Simulation summary

Within r2SCAN, Si₂Y in C2/m, monoclinic is found to have a DOS within ~0.2 eV of E_F of 0.346 states/eV per atom, an intraband plasma frequency ω_p (isotropic average) of 4.389 eV and a ρ_0λ averaged over transport directions of 18.30 10⁻¹⁶ Ω m².